When tris(dimethylamino)silane adsorbed on a full inhibitor layer of butanethiol (bound by BuSH → C4H9S* + ½ H2; 6.1 per nm²), less one molecule per cell, on bare W(110) (1.48 nm² cell, gas at 10 Pa) is calculated with transition-state theory on optB88-vdW//r2SCAN+rVV10 (remark: not checked against measurements; the reference layer relaxed to a lower form; with estimated vibrations), the log10 of the equilibrium fractional coverage by the intact molecule at 250 °C, ignoring reactions is -7.9.
We ran transition-state theory on rev-vdW-DF2//r2SCAN+rVV10 on MoO2Cl2 adsorbed on a full inhibitor layer of phenylphosphonic acid (bound by PhPO3H2 + OH* → PC6H6O3* + H2O; 3.4 per nm²) on a-SiO2 slab with 4.1 surface OH per nm² (in-plane cell area 1.45 nm², pressure of the gas 10 Pa) (remark: not checked against measurements; one patch of a glass that a learned potential made; the slab has a lower form; with estimated vibrations) and found that its log10 of the equilibrium fractional coverage by the intact molecule at 400 °C, ignoring reactions is -7.7.